compound	case	theory	remark	shortest pseudocubic lattice parameter [Å]	second-longest pseudocubic lattice parameter [Å]	longest pseudocubic lattice parameter [Å]
(Gd, Ta)-codoped t-HfO$_{2}$ (P42/nmc) with dopants on 3.12% and 3.12% of cation sites, respectively	stress-free, one quasi-random Hf30GdTaO64 cell	PBEsol	not checked against measurements; the tetragonal cell is distorted, and is tetragonal only on average; the atoms moved further after the cell was relaxed, which leaves some stress	5.055	5.059	5.179